First-principles data

With r2SCAN+rVV10, we obtain for the band of the Si-O stretch of O bonded to Hf and Si (the higher in wavenumber of 2 such; one mode per cell) at the reacting site before the step O-H* + (O)2Hf(C5H5)(NMe2)* → (O)3Hf(C5H5)* + HNMe2 (earlier: HfCp(NMe2)3 binds at O-H and loses NMe2 as HNMe2, then the grafted group loses NMe2 as HNMe2 to another O-H) on SiO2 (amorphous, surface OH: 4.1 nm⁻²) (1.5 nm² surface cell) (remark: not checked against measurements; one small patch, and a learned potential made the glass) an IR intensity per cell with the field normal to the surface of 310 km/mol.